Calculated properties

Within r2SCAN+rVV10, the reaction O-H* + Hf(NMe2)4 → O-Hf(NMe2)3* + HNMe2 (Hf(NMe2)4 = tetrakis(dimethylamido)hafnium) at a full inhibitor layer of 1-hexyne (bound by BuCCH + OH* → C6H9* + H2O; 5.0 per nm²), less one molecule per cell, on amorphous HfO2 with 6.7 OH per 100 Å² of surface (1.19 nm² periodic slab model) (remark: not checked against measurements; a surface atom is drawn up, over an unknown barrier; one patch of a glass that a learned potential made) is found to have a reaction energy (from the separated reactants to the adsorbed products) of -0.14 eV. Within ωB97M-V//r2SCAN+rVV10, the reaction O-H* + ZrCp(NMe2)3 → O-Zr(C5H5)(NMe2)2* + HNMe2 (ZrCp(NMe2)3 = (cyclopentadienyl)tris(dimethylamido)zirconium) at a full inhibitor layer of (dimethylamino)trimethylsilane (bound by SiMe3(NMe2) + H* → SiC3H9* + C2H7N; 2.8 per nm²), less one molecule per cell, on amorphous SiO2 with 4.1 OH per 100 Å² of surface (1.45 nm² periodic slab model) (remark: not checked against measurements; one patch of a glass that a learned potential made; the slab has a lower form) is found to have a reaction energy (from the separated reactants to the adsorbed products) of -1.39 eV. Within r2SCAN+rVV10, the reaction C2H2N3* + H2 → triazole + H* at a full inhibitor layer of 1,2,4-triazole (bound by triazole → C2H2N3* + ½ H2; 5.4 per nm²) on bare (111) face of copper (1.48 nm² periodic slab model) (remark: this method missed its lab check on layers' densities and losses) is found to have a reaction energy (from the separated reactants to the adsorbed products) of -0.14 eV, a reaction energy (from the separated reactants to the separated products) of 0.52 eV and a desorption energy of the gaseous product of 0.65 eV. Within optB88-vdW//r2SCAN+rVV10, the reaction Ru(tmm)(CO)3 → C7H5O3Ru* + H* (by C-H scission; Ru(tmm)(CO)3 = tricarbonyl(trimethylenemethane)ruthenium) at a full inhibitor layer of diethyl disulfide (bound by Et2S2 → 2 C2H5S*; 2.5 per nm²) on bare Ru(0001) (1.57 nm² cell) (remark: not checked against measurements; the inhibitors move aside, over an unknown barrier) is found to have a reaction energy (from the separated reactants to the adsorbed products) of 0.06 eV.